Relaxed structures from a DFT study of Fe on Ga's site next to Zn on Ga's site in GaN (P63mc)

They can include metastable forms and reference structures, such as a clean host or a free molecule. Learned potentials proposed many of the starting structures, and made any amorphous part.

A periodic cell (FeGa148N150Zn, net moment 4 μB), relaxed in HSE06:
300
Lattice="15.9242 0 0 -7.9621 13.7908 0 0 0 15.534" pbc="T T T"
Ga 3.184 1.839 -0.001
Ga 6.369 1.841 -0.002
Ga 9.554 1.839 -0.001
Ga 12.739 1.837 -0.002
Ga 4.777 4.598 -0.001
Ga 7.962 4.598 -0.001
Ga 6.37 7.356 -0.001
Ga 4.778 10.113 -0.001
Ga 6.37 12.87 -0.001
N -3.183 7.348 1.943
N 9.557 7.35 1.943
N -1.589 10.121 1.935
N 7.962 10.114 1.946
N -6.373 12.872 1.943
N -3.181 12.877 1.942
N -0.001 1.837 1.951
N 3.184 1.84 1.952
N 6.37 1.842 1.951
N 9.554 1.839 1.952
N 12.739 1.836 1.952
N -1.593 4.592 1.95
N 1.591 4.597 1.952
N 4.776 4.599 1.952
N 7.962 4.598 1.951
N 11.148 4.595 1.952
N -0.003 7.352 1.951
N 3.183 7.356 1.953
N 6.37 7.356 1.953
N -4.771 10.114 1.955
N 1.587 10.113 1.956
N 4.774 10.112 1.954
N 0 12.874 1.952
N 3.183 12.869 1.953
N 6.368 12.869 1.952
Ga -3.176 9.191 2.547
Ga 1.592 0.916 2.589
Ga 4.777 0.922 2.589
Ga 7.96 0.924 2.587
Ga 11.146 0.919 2.587
Ga 14.332 0.916 2.588
Ga 0 3.673 2.587
Ga 3.185 3.677 2.587
Ga 6.37 3.68 2.588
Ga 9.554 3.679 2.587
Ga 12.738 3.673 2.587
Ga -1.595 6.427 2.583
Ga 1.592 6.434 2.585
Ga 4.779 6.437 2.588
Ga 7.965 6.437 2.589
Ga 11.145 6.436 2.583
Ga -0.009 9.192 2.56
Ga 3.182 9.193 2.585
Ga 6.373 9.195 2.588
Ga 9.556 9.19 2.594
Ga -4.776 11.962 2.599
Ga -1.597 11.961 2.579
Ga 1.59 11.955 2.586
Ga 4.778 11.951 2.588
Ga 7.966 11.951 2.588
N 1.586 0.933 4.54
N 4.785 0.94 4.541
N 7.962 0.924 4.541
N 11.144 0.917 4.541
N 14.33 0.916 4.541
N 0 3.675 4.54
N 3.184 3.685 4.54
N 6.37 3.684 4.541
N 9.555 3.679 4.541
N 12.737 3.671 4.541
N -1.588 6.413 4.539
N 1.588 6.439 4.54
N 4.774 6.441 4.541
N 7.96 6.429 4.541
N 11.153 6.438 4.539
N -3.067 9.15 4.509
N -0.043 9.186 4.535
N 3.162 9.196 4.542
N 6.361 9.196 4.541
N 9.528 9.159 4.517
N -4.77 12.026 4.515
N -1.597 11.954 4.54
N 1.583 11.954 4.541
N 4.773 11.951 4.541
N 7.965 11.952 4.54
Ga -0.001 1.836 5.178
Ga 3.183 1.842 5.174
Ga 6.37 1.849 5.179
Ga 9.556 1.841 5.178
Ga 12.738 1.833 5.177
Ga -1.592 4.578 5.18
Ga 1.591 4.594 5.177
Ga 4.777 4.601 5.177
Ga 7.962 4.599 5.178
Ga 11.147 4.595 5.177
Ga -3.173 7.319 5.19
Ga -0.01 7.33 5.184
Ga 3.182 7.354 5.179
Ga 6.373 7.356 5.175
Ga 9.554 7.362 5.177
Fe -1.606 10.112 5.169
Ga 1.585 10.13 5.187
Ga 4.773 10.115 5.178
Ga 7.978 10.109 5.173
Zn -4.8 10.16 5.21
Ga -6.358 12.875 5.172
Ga -3.204 12.888 5.179
Ga -0.002 12.882 5.182
Ga 3.184 12.872 5.178
Ga 6.374 12.866 5.176
N -0.002 1.838 7.131
N 3.183 1.842 7.129
N 6.37 1.844 7.132
N 9.555 1.839 7.13
N 12.738 1.836 7.13
N -1.593 4.593 7.132
N 1.59 4.598 7.13
N 4.776 4.6 7.13
N 7.962 4.598 7.131
N 11.148 4.596 7.13
N -3.181 7.352 7.133
N -0.003 7.353 7.13
N 3.182 7.356 7.13
N 6.369 7.356 7.129
N 9.555 7.353 7.132
N -1.594 10.119 7.119
N 1.585 10.113 7.13
N 4.773 10.112 7.129
N 7.964 10.111 7.129
N -6.369 12.874 7.13
N -3.186 12.88 7.133
N -0.002 12.875 7.132
N 3.182 12.869 7.13
N 6.369 12.869 7.13
N -4.771 10.115 7.207
Ga 1.593 0.917 7.765
Ga 4.776 0.924 7.767
Ga 7.96 0.925 7.768
Ga 11.146 0.919 7.767
Ga 14.332 0.916 7.766
Ga 0 3.674 7.768
Ga 3.184 3.679 7.765
Ga 6.369 3.681 7.767
Ga 9.554 3.679 7.766
Ga 12.738 3.674 7.767
Ga -1.594 6.43 7.773
Ga 1.593 6.434 7.768
Ga 4.778 6.438 7.766
Ga 7.964 6.438 7.766
Ga 11.143 6.436 7.768
Ga -3.201 9.194 7.777
Ga -0.004 9.189 7.77
Ga 3.184 9.193 7.767
Ga 6.373 9.195 7.763
Ga 9.565 9.198 7.77
Ga -4.777 11.946 7.772
Ga 7.967 11.95 7.762
Ga -1.601 11.962 7.766
Ga 1.589 11.955 7.769
Ga 4.778 11.952 7.766
N 1.592 0.922 9.719
N 4.778 0.924 9.72
N 7.962 0.921 9.72
N 11.146 0.919 9.719
N 14.331 0.919 9.719
N 0 3.677 9.72
N 3.184 3.68 9.719
N 6.369 3.68 9.72
N 9.554 3.678 9.719
N 12.739 3.676 9.72
N -1.592 6.432 9.722
N 1.591 6.436 9.72
N 4.776 6.437 9.719
N 7.961 6.435 9.72
N 11.147 6.435 9.721
N -3.177 9.188 9.733
N 0 9.193 9.719
N 3.182 9.194 9.718
N 6.367 9.195 9.718
N 9.548 9.19 9.731
N -4.777 11.961 9.732
N -1.593 11.953 9.719
N 1.591 11.952 9.72
N 4.776 11.952 9.719
N 7.962 11.952 9.719
Ga -4.779 10.115 10.346
Ga 0 1.837 10.354
Ga 3.183 1.84 10.354
Ga 6.369 1.842 10.355
Ga 9.554 1.84 10.355
Ga 12.739 1.837 10.355
Ga -1.593 4.593 10.356
Ga 1.592 4.596 10.355
Ga 4.776 4.598 10.355
Ga 7.961 4.598 10.355
Ga 11.146 4.596 10.355
Ga -3.185 7.353 10.36
Ga -0.001 7.354 10.357
Ga 3.185 7.355 10.355
Ga 6.37 7.357 10.354
Ga 9.553 7.355 10.357
Ga -1.593 10.114 10.358
Ga 1.592 10.114 10.356
Ga 4.777 10.113 10.354
Ga 7.961 10.113 10.356
Ga -6.371 12.873 10.356
Ga -3.187 12.876 10.357
Ga -0.001 12.873 10.355
Ga 3.185 12.871 10.356
Ga 6.37 12.87 10.353
N -0.001 1.838 12.308
N 3.184 1.841 12.307
N 6.37 1.841 12.308
N 9.554 1.839 12.308
N 12.739 1.837 12.308
N -1.593 4.595 12.309
N 1.592 4.597 12.309
N 4.776 4.598 12.308
N 7.962 4.597 12.308
N 11.147 4.595 12.308
N -3.185 7.352 12.312
N 0 7.355 12.309
N 3.184 7.356 12.309
N 6.369 7.356 12.307
N 9.554 7.353 12.311
N -4.777 10.114 12.305
N -1.591 10.115 12.311
N 1.592 10.114 12.308
N 4.776 10.113 12.308
N 7.96 10.114 12.31
N -6.372 12.873 12.31
N -3.184 12.874 12.31
N 0.001 12.873 12.307
N 3.184 12.871 12.309
N 6.368 12.871 12.307
Ga 1.592 0.92 12.943
Ga 4.777 0.922 12.943
Ga 7.961 0.921 12.943
Ga 11.146 0.919 12.944
Ga 14.331 0.918 12.943
Ga 0 3.676 12.944
Ga 3.185 3.678 12.944
Ga 6.369 3.679 12.944
Ga 9.554 3.678 12.944
Ga 12.738 3.676 12.944
Ga -1.593 6.433 12.942
Ga 1.593 6.435 12.944
Ga 4.778 6.436 12.944
Ga 7.961 6.436 12.943
Ga 11.145 6.434 12.943
Ga -3.187 9.194 12.939
Ga 0 9.193 12.942
Ga 3.185 9.194 12.944
Ga 6.369 9.194 12.944
Ga 9.555 9.195 12.941
Ga -4.778 11.952 12.94
Ga -1.593 11.956 12.94
Ga 1.592 11.953 12.943
Ga 4.777 11.952 12.944
Ga 7.961 11.952 12.943
N 1.593 0.921 14.895
N 4.777 0.923 14.895
N 7.962 0.921 14.897
N 11.146 0.918 14.898
N 14.331 0.918 14.897
N 0 3.676 14.897
N 3.185 3.679 14.897
N 6.369 3.679 14.897
N 9.554 3.677 14.897
N 12.738 3.675 14.897
N -1.591 6.432 14.895
N 1.592 6.435 14.898
N 4.777 6.437 14.897
N 7.961 6.436 14.896
N 11.146 6.433 14.894
N -3.185 9.193 14.895
N 0.001 9.192 14.896
N 3.184 9.194 14.899
N 6.368 9.194 14.897
N 9.555 9.194 14.895
N -4.777 11.952 14.894
N -1.591 11.956 14.892
N 1.591 11.952 14.898
N 4.776 11.951 14.898
N 7.961 11.952 14.894
Ga 0 1.837 15.532
Ga -1.593 4.593 15.531
Ga 1.592 4.595 15.532
Ga 11.146 4.596 15.532
Ga -3.186 7.351 15.522
Ga -0.001 7.352 15.528
Ga 3.185 7.355 15.532
Ga 9.554 7.355 15.529
Ga -4.778 10.116 15.531
Ga -1.593 10.118 15.515
Ga 1.592 10.114 15.53
Ga 7.963 10.114 15.531
Ga -6.371 12.872 15.53
Ga -3.186 12.875 15.528
Ga -0.001 12.874 15.53
Ga 3.185 12.871 15.532

A periodic cell (FeGa148N150Zn, charge -1, net moment 5 μB), relaxed in HSE06:
300
Lattice="15.9242 0 0 -7.9621 13.7908 0 0 0 15.534" pbc="T T T"
Ga -0.001 1.839 -0.001
Ga 3.184 1.84 -0.001
Ga 6.369 1.839 -0.001
Ga 9.554 1.838 -0.001
Ga 12.739 1.839 -0.001
Ga -1.593 4.597 -0.001
Ga 7.961 4.597 -0.001
Ga 11.146 4.597 0
Ga -3.185 7.355 -0.001
Ga 9.553 7.355 -0.001
Ga -4.778 10.113 -0.001
Ga -6.371 12.871 -0.001
Ga -3.185 12.871 0
N 1.592 4.595 1.949
N 4.777 4.595 1.949
N -0.002 7.353 1.946
N 3.185 7.353 1.943
N 6.371 7.354 1.947
N -1.596 10.115 1.949
N 1.593 10.113 1.948
N 4.779 10.114 1.943
N 7.964 10.114 1.949
N -0.003 12.873 1.949
N 3.186 12.874 1.946
N 6.371 12.873 1.949
N 0 1.839 1.952
N 3.184 1.839 1.952
N 6.369 1.839 1.952
N 9.554 1.839 1.952
N 12.739 1.839 1.951
N -1.593 4.597 1.951
N 7.962 4.597 1.952
N 11.146 4.597 1.953
N -3.185 7.355 1.952
N 9.554 7.355 1.952
N -4.778 10.114 1.952
N -6.37 12.872 1.952
N -3.186 12.872 1.953
Ga 1.592 0.92 2.589
Ga 4.777 0.92 2.589
Ga 7.961 0.918 2.59
Ga 11.147 0.918 2.59
Ga 14.331 0.918 2.589
Ga 0 3.678 2.589
Ga 3.184 3.679 2.59
Ga 6.368 3.678 2.589
Ga 9.553 3.677 2.589
Ga 12.739 3.677 2.589
Ga -1.591 6.436 2.59
Ga 1.593 6.437 2.586
Ga 4.776 6.436 2.586
Ga 7.96 6.437 2.589
Ga 11.146 6.436 2.589
Ga -3.185 9.195 2.59
Ga -0.001 9.192 2.586
Ga 3.189 9.191 2.592
Ga 6.368 9.194 2.586
Ga 9.553 9.194 2.589
Ga -4.778 11.952 2.589
Ga -1.592 11.951 2.59
Ga 1.593 11.954 2.586
Ga 4.776 11.951 2.586
Ga 7.96 11.951 2.59
N 1.592 0.919 4.542
N 4.776 0.92 4.542
N 7.959 0.925 4.541
N 11.149 0.925 4.541
N 14.332 0.921 4.54
N -0.001 3.676 4.54
N 3.184 3.677 4.541
N 6.37 3.677 4.54
N 9.554 3.678 4.542
N 12.738 3.678 4.541
N -1.597 6.431 4.541
N 1.588 6.432 4.53
N 4.785 6.428 4.53
N 7.964 6.434 4.541
N 11.146 6.435 4.542
N -3.191 9.194 4.541
N -0.024 9.18 4.528
N 3.209 9.18 4.53
N 6.38 9.191 4.53
N 9.556 9.193 4.54
N -4.778 11.952 4.542
N -1.594 11.952 4.542
N 1.592 11.979 4.528
N 4.778 11.958 4.53
N 7.962 11.952 4.541
Ga -0.001 1.839 5.179
Ga 3.184 1.841 5.179
Ga 6.369 1.841 5.179
Ga 9.554 1.838 5.178
Ga 12.74 1.839 5.179
Ga -1.593 4.596 5.179
Ga 1.592 4.601 5.18
Ga 4.778 4.6 5.181
Ga 7.961 4.598 5.178
Ga 11.146 4.597 5.178
Ga 3.188 7.349 5.192
Ga -3.184 7.355 5.178
Ga 0.001 7.353 5.179
Ga 6.366 7.357 5.177
Ga 9.553 7.355 5.178
Ga -4.78 10.113 5.179
Ga -1.594 10.111 5.182
Fe 1.594 10.112 5.188
Ga 4.784 10.113 5.192
Ga 7.96 10.111 5.181
Ga -6.372 12.871 5.179
Ga -3.185 12.871 5.179
Ga 0.001 12.873 5.182
Ga 3.187 12.871 5.179
Ga 6.365 12.87 5.18
N -0.001 1.839 7.131
N 3.184 1.837 7.131
N 6.369 1.84 7.132
N 9.554 1.841 7.131
N 12.738 1.842 7.132
N -1.596 4.596 7.132
N 1.583 4.584 7.131
N 4.785 4.584 7.131
N 7.964 4.597 7.131
N 11.146 4.597 7.131
N 3.184 7.28 7.104
N -3.187 7.353 7.131
N -0.004 7.353 7.13
N 6.371 7.354 7.129
N 9.555 7.354 7.131
N -4.779 10.113 7.131
N -1.611 10.113 7.132
N 7.977 10.113 7.131
N 1.521 10.154 7.105
N 4.841 10.151 7.104
N -6.369 12.873 7.131
N -3.187 12.873 7.131
N -0.009 12.887 7.132
N 3.185 12.876 7.13
N 6.376 12.886 7.131
Ga 1.591 0.92 7.765
Ga 4.777 0.92 7.765
Ga 7.96 0.923 7.767
Ga 11.147 0.915 7.765
Ga 14.332 0.921 7.767
Ga -0.001 3.676 7.766
Ga 3.184 3.682 7.762
Ga 6.369 3.677 7.767
Ga 9.554 3.678 7.766
Ga 12.738 3.678 7.767
Ga -1.589 6.438 7.765
Ga 1.605 6.44 7.759
Ga 4.763 6.44 7.758
Ga 7.956 6.439 7.764
Ga 11.146 6.436 7.766
Ga -3.189 9.194 7.767
Ga 0.003 9.201 7.76
Zn 3.187 9.192 7.765
Ga 6.359 9.204 7.758
Ga 9.555 9.194 7.767
Ga 1.588 11.945 7.76
Ga 4.78 11.938 7.759
Ga -4.778 11.952 7.765
Ga -1.59 11.951 7.763
Ga 7.958 11.95 7.762
N 1.592 0.92 9.72
N 4.776 0.92 9.72
N 7.96 0.922 9.722
N 11.146 0.921 9.721
N 14.332 0.922 9.721
N -0.002 3.676 9.721
N 3.184 3.677 9.719
N 6.37 3.677 9.722
N 9.554 3.678 9.721
N 12.738 3.678 9.721
N -1.595 6.435 9.72
N 1.59 6.433 9.72
N 4.777 6.433 9.72
N 7.962 6.436 9.72
N 11.146 6.435 9.721
N -3.189 9.193 9.722
N -0.006 9.194 9.721
N 6.372 9.195 9.72
N 9.555 9.193 9.722
N -4.778 11.952 9.72
N -1.594 11.953 9.72
N 1.589 11.957 9.721
N 4.778 11.955 9.72
N 7.962 11.953 9.719
N 3.183 9.195 9.795
Ga 0.004 7.358 10.349
Ga 3.183 7.37 10.35
Ga 6.363 7.359 10.348
Ga 1.602 10.107 10.348
Ga 4.764 10.107 10.35
Ga 3.184 12.866 10.349
Ga -0.001 1.839 10.355
Ga 3.184 1.841 10.353
Ga 6.369 1.84 10.355
Ga 9.554 1.838 10.354
Ga 12.738 1.838 10.354
Ga -1.593 4.598 10.354
Ga 1.592 4.602 10.351
Ga 4.776 4.602 10.351
Ga 7.96 4.599 10.354
Ga 11.146 4.597 10.355
Ga -3.185 7.355 10.354
Ga 9.552 7.355 10.354
Ga -4.779 10.113 10.355
Ga -1.591 10.112 10.352
Ga 7.957 10.112 10.351
Ga -6.372 12.871 10.353
Ga -3.185 12.871 10.353
Ga 0.002 12.87 10.352
Ga 6.365 12.869 10.351
N 0 1.839 12.309
N 3.184 1.838 12.308
N 6.368 1.839 12.309
N 9.554 1.84 12.309
N 12.739 1.84 12.309
N -1.594 4.597 12.309
N 1.591 4.594 12.308
N 4.777 4.594 12.308
N 7.962 4.597 12.309
N 11.146 4.597 12.309
N 3.184 7.346 12.318
N -3.187 7.355 12.309
N -0.002 7.355 12.308
N 6.37 7.355 12.307
N 9.554 7.355 12.309
N -4.778 10.114 12.31
N -1.597 10.114 12.309
N 1.583 10.119 12.317
N 4.785 10.118 12.318
N 7.964 10.114 12.308
N -6.37 12.872 12.308
N -3.187 12.872 12.308
N -0.003 12.874 12.309
N 3.184 12.873 12.308
N 6.371 12.874 12.308
Ga 1.592 0.919 12.943
Ga 4.776 0.92 12.943
Ga 7.961 0.919 12.943
Ga 11.146 0.918 12.942
Ga 14.331 0.919 12.943
Ga 0 3.678 12.942
Ga 3.184 3.679 12.941
Ga 6.368 3.678 12.942
Ga 9.553 3.678 12.944
Ga 12.739 3.678 12.944
Ga -1.592 6.437 12.942
Ga 1.593 6.435 12.942
Ga 4.775 6.436 12.942
Ga 7.959 6.437 12.941
Ga 11.146 6.436 12.944
Ga -3.186 9.194 12.943
Ga 0 9.195 12.942
Ga 3.183 9.194 12.926
Ga 6.369 9.195 12.942
Ga 9.553 9.194 12.942
Ga -4.778 11.953 12.943
Ga -1.593 11.952 12.942
Ga 1.591 11.951 12.942
Ga 4.777 11.952 12.942
Ga 7.961 11.952 12.941
N 1.592 0.919 14.897
N 4.776 0.919 14.897
N 7.961 0.921 14.897
N 11.146 0.921 14.896
N 14.331 0.92 14.897
N -0.001 3.677 14.897
N 3.184 3.677 14.896
N 6.37 3.677 14.896
N 9.554 3.678 14.898
N 12.738 3.678 14.897
N -1.595 6.435 14.896
N 1.59 6.434 14.896
N 4.779 6.434 14.896
N 7.963 6.435 14.896
N 11.146 6.436 14.898
N -3.187 9.194 14.897
N -0.003 9.193 14.897
N 3.184 9.194 14.889
N 6.372 9.193 14.896
N 9.555 9.194 14.897
N -4.778 11.952 14.897
N -1.594 11.953 14.896
N 1.591 11.955 14.897
N 4.777 11.955 14.896
N 7.962 11.953 14.896
Ga 1.592 4.597 15.532
Ga 4.776 4.597 15.532
Ga -0.001 7.355 15.53
Ga 3.184 7.357 15.526
Ga 6.369 7.355 15.531
Ga -1.593 10.113 15.532
Ga 1.594 10.112 15.529
Ga 4.775 10.112 15.526
Ga 7.961 10.113 15.532
Ga -0.001 12.871 15.532
Ga 3.185 12.872 15.53
Ga 6.369 12.871 15.532

A periodic cell (FeGa148N150Zn, net moment 4 μB), relaxed in DD-r2SCAN (18.4% exact exchange):
300
Lattice="15.8551 0 0 -7.9275 13.7309 0 0 0 15.4707" pbc="T T T"
Ga 0 1.829 -0.001
Ga 3.17 1.831 0
Ga 6.341 1.833 -0.001
Ga 9.512 1.831 -0.001
Ga 12.684 1.829 -0.001
Ga 1.585 4.575 -0.001
Ga 4.756 4.578 -0.001
Ga 7.927 4.578 -0.001
Ga 11.098 4.575 -0.001
Ga 3.171 7.323 -0.001
Ga 6.342 7.324 0
Ga 4.757 10.069 0
Ga 3.171 12.815 -0.001
Ga 6.343 12.814 0
N -0.001 1.829 1.943
N 3.17 1.832 1.944
N 6.342 1.834 1.943
N 9.513 1.831 1.944
N 12.683 1.828 1.944
N -1.586 4.572 1.943
N 1.584 4.577 1.944
N 4.756 4.579 1.944
N 7.928 4.578 1.943
N 11.099 4.575 1.944
N -3.17 7.316 1.934
N -0.003 7.32 1.943
N 3.169 7.324 1.945
N 6.343 7.324 1.945
N 9.515 7.318 1.935
N -4.752 10.071 1.945
N -1.583 10.076 1.93
N 1.581 10.069 1.947
N 4.754 10.068 1.946
N 7.928 10.07 1.938
N -6.345 12.817 1.935
N -3.168 12.821 1.934
N 0 12.818 1.944
N 3.169 12.813 1.945
N 6.341 12.813 1.944
Ga -3.166 9.151 2.535
Ga 1.585 0.913 2.579
Ga 4.756 0.918 2.579
Ga 7.926 0.919 2.577
Ga 11.097 0.915 2.577
Ga 14.27 0.913 2.578
Ga 0 3.658 2.577
Ga 3.171 3.662 2.577
Ga 6.342 3.664 2.578
Ga 9.512 3.662 2.577
Ga 12.683 3.657 2.577
Ga -1.588 6.4 2.573
Ga 1.585 6.406 2.575
Ga 4.758 6.409 2.578
Ga 7.93 6.409 2.578
Ga 11.096 6.407 2.572
Ga -0.008 9.152 2.553
Ga 3.169 9.153 2.576
Ga 6.346 9.156 2.578
Ga 9.514 9.151 2.582
Ga -4.756 11.91 2.588
Ga -1.59 11.91 2.569
Ga 1.583 11.903 2.576
Ga 4.757 11.9 2.578
Ga 7.931 11.899 2.577
N 1.579 0.929 4.522
N 4.764 0.937 4.522
N 7.927 0.921 4.523
N 11.096 0.913 4.522
N 14.268 0.913 4.523
N 0 3.66 4.522
N 3.17 3.669 4.522
N 6.343 3.668 4.522
N 9.513 3.663 4.522
N 12.682 3.655 4.523
N -1.582 6.388 4.521
N 1.581 6.411 4.522
N 4.753 6.413 4.523
N 7.926 6.401 4.522
N 11.103 6.408 4.52
N -3.073 9.109 4.49
N -0.036 9.145 4.516
N 9.487 9.118 4.497
N 3.151 9.156 4.523
N 6.336 9.156 4.523
N -1.591 11.908 4.52
N 1.577 11.901 4.523
N 4.753 11.899 4.523
N 7.931 11.9 4.522
N -4.749 11.973 4.497
Fe -1.6 10.071 5.149
Ga -0.002 1.829 5.157
Ga 3.169 1.835 5.154
Ga 6.342 1.841 5.158
Ga 9.514 1.833 5.157
Ga 12.683 1.825 5.157
Ga -1.586 4.56 5.159
Ga 1.584 4.574 5.156
Ga 4.757 4.581 5.156
Ga 7.927 4.578 5.158
Ga 11.099 4.573 5.157
Ga -3.163 7.286 5.17
Ga -0.009 7.3 5.163
Ga 3.169 7.322 5.158
Ga 6.345 7.324 5.155
Ga 9.512 7.329 5.157
Zn -4.782 10.116 5.19
Ga 1.579 10.083 5.165
Ga 4.754 10.071 5.157
Ga 7.944 10.066 5.153
Ga -6.331 12.82 5.152
Ga -3.19 12.834 5.158
Ga -0.002 12.827 5.161
Ga 3.17 12.816 5.157
Ga 6.346 12.811 5.156
N -0.002 1.831 7.102
N 3.169 1.835 7.1
N 6.343 1.836 7.103
N 9.513 1.831 7.101
N 12.683 1.828 7.101
N -1.586 4.574 7.103
N 1.583 4.578 7.101
N 4.755 4.58 7.101
N 7.928 4.578 7.102
N 11.099 4.576 7.101
N -3.168 7.32 7.104
N -0.003 7.322 7.101
N 3.168 7.324 7.101
N 6.341 7.324 7.1
N 9.513 7.321 7.103
N -1.588 10.074 7.095
N 1.578 10.069 7.101
N 4.753 10.069 7.1
N 7.929 10.068 7.1
N -6.341 12.818 7.102
N -3.172 12.825 7.104
N -0.002 12.819 7.102
N 3.168 12.814 7.101
N 6.341 12.813 7.101
N -4.751 10.071 7.177
Ga 1.586 0.913 7.733
Ga 4.755 0.921 7.736
Ga 7.926 0.921 7.737
Ga 11.097 0.915 7.736
Ga 14.27 0.913 7.734
Ga 0 3.659 7.737
Ga 3.171 3.663 7.734
Ga 6.342 3.665 7.736
Ga 9.512 3.663 7.735
Ga 12.683 3.659 7.736
Ga -1.587 6.403 7.742
Ga 1.586 6.406 7.737
Ga 4.757 6.41 7.735
Ga 7.929 6.41 7.734
Ga 11.094 6.408 7.737
Ga -0.003 9.15 7.739
Ga -3.187 9.154 7.747
Ga 3.17 9.153 7.736
Ga 6.346 9.156 7.732
Ga 9.524 9.158 7.739
Ga -4.756 11.895 7.741
Ga -1.594 11.911 7.736
Ga 1.582 11.903 7.738
Ga 4.757 11.9 7.735
Ga 7.933 11.898 7.731
N 1.584 0.918 9.68
N 4.757 0.92 9.681
N 7.927 0.917 9.68
N 11.097 0.915 9.68
N 14.268 0.915 9.679
N 0 3.661 9.68
N 3.17 3.664 9.679
N 6.341 3.664 9.68
N 9.512 3.662 9.68
N 12.683 3.66 9.68
N -1.585 6.405 9.683
N 1.584 6.408 9.68
N 4.755 6.409 9.679
N 7.926 6.407 9.68
N 11.099 6.407 9.682
N -3.163 9.148 9.694
N 0 9.153 9.68
N 3.169 9.155 9.679
N 6.339 9.155 9.678
N 9.507 9.15 9.691
N -4.756 11.909 9.693
N -1.586 11.901 9.681
N 1.584 11.9 9.68
N 4.755 11.9 9.679
N 7.927 11.9 9.679
Ga -0.001 1.83 10.313
Ga 3.17 1.832 10.312
Ga 6.341 1.834 10.314
Ga 9.513 1.831 10.314
Ga 12.684 1.829 10.313
Ga -1.586 4.574 10.314
Ga 1.585 4.576 10.314
Ga 4.756 4.579 10.313
Ga 7.927 4.578 10.313
Ga 11.098 4.576 10.313
Ga -3.171 7.321 10.319
Ga -0.001 7.322 10.315
Ga 3.171 7.324 10.314
Ga 6.342 7.325 10.312
Ga 9.511 7.323 10.316
Ga -4.758 10.071 10.305
Ga -1.586 10.071 10.316
Ga 1.585 10.07 10.314
Ga 4.756 10.069 10.312
Ga 7.926 10.069 10.314
Ga -6.343 12.817 10.314
Ga -3.173 12.82 10.316
Ga -0.001 12.817 10.313
Ga 3.171 12.815 10.314
Ga 6.343 12.814 10.312
N -0.001 1.831 12.258
N 3.17 1.833 12.257
N 6.342 1.833 12.258
N 9.513 1.831 12.258
N 12.683 1.83 12.258
N -1.586 4.575 12.259
N 1.585 4.577 12.258
N 4.756 4.578 12.258
N 7.927 4.577 12.258
N 11.098 4.575 12.258
N -3.171 7.32 12.262
N 0 7.323 12.259
N 3.17 7.324 12.258
N 6.341 7.324 12.257
N 9.512 7.321 12.26
N -4.757 10.07 12.256
N -1.584 10.071 12.261
N 1.585 10.07 12.259
N 4.755 10.069 12.258
N 7.925 10.07 12.259
N -6.344 12.817 12.26
N -3.17 12.819 12.26
N 0.001 12.817 12.257
N 3.17 12.815 12.258
N 6.34 12.815 12.257
Ga 1.585 0.916 12.891
Ga 4.756 0.918 12.891
Ga 7.927 0.917 12.891
Ga 11.098 0.915 12.892
Ga 14.269 0.914 12.891
Ga 0 3.66 12.891
Ga 3.171 3.662 12.892
Ga 6.342 3.663 12.891
Ga 9.512 3.662 12.891
Ga 12.683 3.66 12.891
Ga -1.586 6.405 12.89
Ga 1.586 6.407 12.891
Ga 4.757 6.409 12.892
Ga 7.926 6.408 12.891
Ga 11.097 6.405 12.89
Ga -3.174 9.155 12.887
Ga 0 9.154 12.89
Ga 3.171 9.154 12.892
Ga 6.342 9.154 12.891
Ga 9.513 9.155 12.888
Ga -4.758 11.9 12.887
Ga -1.586 11.903 12.889
Ga 1.585 11.901 12.891
Ga 4.756 11.9 12.891
Ga 7.926 11.9 12.891
N 1.586 0.917 14.835
N 4.756 0.919 14.834
N 7.927 0.917 14.836
N 11.097 0.914 14.837
N 14.269 0.914 14.836
N 0 3.66 14.836
N 3.171 3.663 14.837
N 6.341 3.663 14.836
N 9.512 3.661 14.836
N 12.683 3.659 14.836
N -1.584 6.404 14.835
N 1.585 6.407 14.837
N 4.756 6.409 14.837
N 7.926 6.408 14.835
N 11.098 6.404 14.833
N -3.172 9.153 14.834
N 0.001 9.152 14.836
N 3.17 9.154 14.838
N 6.341 9.154 14.836
N 9.513 9.154 14.834
N -4.757 11.901 14.833
N -1.585 11.904 14.832
N 1.584 11.9 14.837
N 4.756 11.9 14.837
N 7.926 11.9 14.834
Ga -1.586 4.573 15.468
Ga -3.172 7.318 15.459
Ga -0.001 7.32 15.465
Ga 9.513 7.323 15.466
Ga -4.758 10.072 15.467
Ga -1.586 10.074 15.454
Ga 1.585 10.07 15.467
Ga 7.928 10.07 15.468
Ga -6.343 12.816 15.467
Ga -3.173 12.819 15.465
Ga -0.001 12.818 15.468
